[DFT-HSE06] Ge4S2SeTe (space group Pm), Pm order with 67% unlike pairs (remark: doubtful: it includes the strain energy of another functional's geometry): total energy with respect to the Pm configuration with 22% unlike-atom pairs = 8.289 meV atom⁻¹